DFT results

r2SCAN gives Ba3SnNb2O9 in No. 164 an in-plane (ab) electron effective mass of 2.4 mₑ and a m_e* along c of 2.6 mₑ.